Within PBEsol, Ga3Al2Sb3Bi2 [R3m, rhombohedral] (+1% biaxial strain in the (0001) plane) is found to have an out-of-plane strain normal to (0001) of -0.539 %.

GeScInSe4 [I-4m2, tetragonal] was studied in PBE, where its electronic DOS in a window of about ±0.2 eV centered on the Fermi energy equals 0.238 states/eV per atom.

Within PET-MAD-S 1.6 (machine-learned potential), InH2F [P4/mmm, tetragonal] is found to have an isotropic shear modulus μ (Hill approximation) of 27.24 GPa, a Young's modulus (Voigt–Reuss–Hill average) of 71.60 GPa, a c11 of 132.4 GPa, a c12 of 20.95 GPa, a c13 of 8.84 GPa and a c33 of 256.3 GPa.

Within vdW-DF2, Pb2NiN2 [I4/mmm, tetragonal] is found to have an electronic DOS in a window of about ±0.2 eV centered on the Fermi energy of 0.621 states/eV per atom.